orthorhombic Pca2₁ Hf0.5Zr0.5O2, (101) film at -2% biaxial strain, one quasi-random Hf16Zr16O64 cell
functional: PBEsol
remark: not checked against measurements
calculated band-gap energy: 4.05 eV